crystal; space group; functional; result
CuAlP2Se6; No. 146; r2SCAN+rVV10; "mean net atomic charge of Cu from Bader analysis 0.43 e; mean net atomic charge of Al from Bader analysis 2.18 e; mean net atomic charge of P from Bader analysis 0.39 e; mean net atomic charge of Se from Bader analysis -0.56 e"
CsNaZnBr4; No. 11; r2SCAN+rVV10; "mean net atomic charge of Cs from Bader analysis 0.86 e; mean net atomic charge of Na from Bader analysis 0.89 e; mean net atomic charge of Zn from Bader analysis 1.00 e; mean net atomic charge of Br from Bader analysis -0.69 e"
C12H14O4S3; No. 2; r2SCAN+rVV10; "mean net atomic charge of C from Bader analysis -0.09 e; mean net atomic charge of H from Bader analysis 0.07 e; mean net atomic charge of O from Bader analysis -1.38 e; mean net atomic charge of S from Bader analysis 1.87 e"
Ag5AuZn2; No. 55; r²SCAN; "mean net atomic charge of Ag from Bader analysis -0.05 e; mean net atomic charge of Au from Bader analysis -0.56 e; mean net atomic charge of Zn from Bader analysis 0.40 e"
C20H14S2; P21/c; r2SCAN+rVV10; "mean net atomic charge of C from Bader analysis -0.05 e; mean net atomic charge of H from Bader analysis 0.06 e; mean net atomic charge of S from Bader analysis 0.13 e"
RaFeTeO6; No. 149; r2SCAN+U; "mean net atomic charge of Ra from Bader analysis 1.75 e; mean net atomic charge of Fe from Bader analysis 1.97 e; mean net atomic charge of Te from Bader analysis 3.40 e; mean net atomic charge of O from Bader analysis -1.19 e"
Zn2I3Br; No. 25; r2SCAN+rVV10; "mean net atomic charge of Zn from Bader analysis 0.87 e; mean net atomic charge of I from Bader analysis -0.40 e; mean net atomic charge of Br from Bader analysis -0.53 e"
L12 LuAl3; -; r²SCAN; "mean net atomic charge of Lu from Bader analysis 1.15 e; mean net atomic charge of Al from Bader analysis -0.38 e"